Substitutional boron on the gallium site complexed with substitutional magnesium on the gallium site in wurtzite gallium nitride (space group P6<sub>3</sub>mc, #186) (charge -1, C1 symmetry, local vibrational mode: the 6th highest of 8, in a phonon gap) was studied in DFT (r2SCAN), where its angle of the mode eigenvector to the crystallographic c axis at the defect's boron atom equals 71 degrees.